| crystal | space group | theory | remark | hole mass (harmonic mean over directions) [m_e] |
|---|---|---|---|---|
| Bi2Si2O7 | #12 | PBEsol+D3(BJ) | - | 0.920 |
| GaAl3P2Sb2 | #115 | MS-B86bl | - | 0.236 |
| ZnAsSe2S | #2 | rVV10 | doubtful | 0.781 |
| NaAuH2 | #166 | GGA-PBEsol | doubtful | 0.425 |
| Mg2CdHgZnS5 | Cm | r²SCAN | doubtful | 0.546 |
| Li2TlAsI6 | R-3 | MS-B86bl | - | 0.683 |
| MgZnGeS4 | #82 | vdW-DF-cx | - | 0.527 |
| Ge6S2Te3Se | #8 | EV93 | - | 0.080 |
| InAlS3 | C2/m | r²SCAN+D3(BJ) | - | 2.065 |
| Sn2Ge3SiN8 | R3m | mBJ | doubtful | 1.614 |
| InAlO3 | #160 | TASK | doubtful | 1.450 |
| YBi3O2S4 | #8 | LDA | - | 0.699 |